Simulation summary

* Y-type hexaferrite BaZnFe6O11: r2SCAN+U nearest neighbours (Fe–O) 1.86 Å, nearest neighbours (Zn–O) 1.95 Å, nearest neighbours (Ba–O) 2.76 Å
* hexagonal MgNi2Sn (No. 194): r²SCAN width of hyperbolic range 0.00 eV, mean interband ε2 from 800 to 2500 nm 17